Within DFT (PBEsol), the (1 0 0) surface plane of LiNiO2 (lithium nickel oxide) in C2/m, #12 (9.5 Å thick) is found to have an average distance from each atom to its closest neighbor of 1.896 Å, a film thickness (nucleus to nucleus) of 9.029 Å and a closest atom–atom distance of 1.817 Å.
An isolated sheet of SnGeBi4Se8 in Cm, #8 (2 monolayers) was studied in r²SCAN+D3(BJ), where its average distance from each atom to its closest neighbor equals 2.817 Å, its height difference Δz between the highest and lowest atoms equals 24.39 Å and its avg. interlayer spacing equals 13.58 Å.
A sheet of Tl3As5O9 in P31m (2 layers) was studied in rev-vdW-DF2, where its average distance from each atom to its closest neighbor equals 1.939 Å, its height difference Δz between the highest and lowest atoms equals 8.917 Å and its avg. interlayer spacing equals 5.685 Å.
The (11-20) surface of Al2PSb in R3m (10.3 Å film) was studied in DFT (PBEsol), where its average distance from each atom to its closest neighbor equals 2.425 Å, its film thickness (nucleus to nucleus) equals 9.197 Å and its closest atom–atom distance equals 2.323 Å.
The (10-10) surface plane of Li4SrP2 (lithium strontium phosphide) in R-3m, #166 (3.7 Å thick) was studied in DFT (PBEsol), where its average distance from each atom to its closest neighbor equals 2.428 Å, its film thickness (nucleus to nucleus) equals 5.000 Å and its closest atom–atom distance equals 2.248 Å.
Within DFT (PBEsol), the (110) surface of Ni in Fm-3m (6.1 Å film) is found to have an average distance from each atom to its closest neighbor of 2.366 Å, a film thickness (nucleus to nucleus) of 4.708 Å and a closest atom–atom distance of 2.354 Å.
Within DFT (PBEsol), a (111) slab of Cr (roughly 7 Å in thickness, outermost Cr sites occupied by Mo) is found to have an average distance from each atom to its closest neighbor of 2.398 Å, a height difference Δz between the highest and lowest atoms of 6.462 Å and a nearest-neighbour separation between a substitutional atom and the host film of 2.408 Å.
Within DFT (PBE), bcc Fe(1 1 1) surface in Im-3m, #229 (4.1 Å thick) is found to have an average distance from each atom to its closest neighbor of 2.333 Å, a film thickness (nucleus to nucleus) of 3.105 Å and a closest atom–atom distance of 2.306 Å.
Within DFT (PBEsol), the (1 0 0) surface plane of GaAlO3 (gallium aluminum oxide) in Pmn2_1, #31 (6.1 Å thick) is found to have an average distance from each atom to its closest neighbor of 1.756 Å, a film thickness (nucleus to nucleus) of 5.463 Å and a closest atom–atom distance of 1.728 Å.
The (0 0 1) surface plane of SrCaGe (strontium calcium germanide) in Pnma, #62 (4.6 Å thick) was studied in DFT (PBE), where its average distance from each atom to its closest neighbor equals 2.996 Å, its film thickness (nucleus to nucleus) equals 2.735 Å and its closest atom–atom distance equals 2.946 Å.
Within DFT (PBE), the (11-20) surface of Al2NP in P3m1 (7.0 Å film) is found to have an average distance from each atom to its closest neighbor of 1.972 Å, a film thickness (nucleus to nucleus) of 6.390 Å and a closest atom–atom distance of 1.816 Å.
The (100) surface of C54 TiSi2 in Fddd (4.7 Å film) was studied in DFT-LDA, where its average distance from each atom to its closest neighbor equals 2.436 Å, its film thickness (nucleus to nucleus) equals 3.430 Å and its closest atom–atom distance equals 2.419 Å.
The (110) surface of rock-salt ScS in Fm-3m (5.5 Å film) was studied in r2SCAN meta-GGA, where its average distance from each atom to its closest neighbor equals 2.533 Å, its film thickness (nucleus to nucleus) equals 3.798 Å and its closest atom–atom distance equals 2.446 Å.
Within DFT (PBEsol), monoclinic InGaO3(1 0 0) surface (19.0 Å thick) is found to have an average distance from each atom to its closest neighbor of 1.906 Å, a film thickness (nucleus to nucleus) of 17.01 Å and a closest atom–atom distance of 1.824 Å.
intermetallic AgAl5(1 0 0) surface in C2/m, #12 (14.0 Å thick) was studied in r2SCAN meta-GGA, where its average distance from each atom to its closest neighbor equals 2.815 Å, its film thickness (nucleus to nucleus) equals 11.75 Å and its closest atom–atom distance equals 2.808 Å.
Within DFT (PBEsol), intermetallic LaCu2(10-11) surface in P6/mmm, #191 (10.5 Å thick) is found to have an average distance from each atom to its closest neighbor of 2.608 Å, a film thickness (nucleus to nucleus) of 7.988 Å and a closest atom–atom distance of 2.424 Å.